First-principles data

- SnCdLi₂ (F4̄3m): hybrid DFT (HSE06) bulk modulus 42 GPa
- In₅GaP₄Bi₂ (P3m1): PET-MAD-S 1.6 (machine-learned potential) bulk modulus 53 GPa